Computed values

With r²SCAN+rVV10, we obtain for Ba₂GaAmSe₅ [P-1] a Ba 5p orbital occupancy per atom of 6.0, a centroid of the occupied Ba 5p PDOS (EF = 0) of -12.90 eV, a Ga 4s orbital occupancy per atom of 1.0, a centroid of the occupied Ga 4s PDOS (EF = 0) of -7.63 eV, a Ga 4p orbital occupancy per atom of 1.8 and an Am 6d orbital occupancy per atom of 2.0. With r²SCAN+rVV10, we obtain for Cm₄O₃Br₄ [Pmm2] a shortest Cm–O bond length of 2.27 Å and a shortest Cm–Br bond length of 3.15 Å. Calculations on Sc₈RuAg₂ [C2/m] with r²SCAN yield a mean interband ε″ (800–2500 nm) of 36. Calculations on LaIn [Pmma] with r²SCAN yield a DOS at the Fermi level of 0.36 per eV per atom.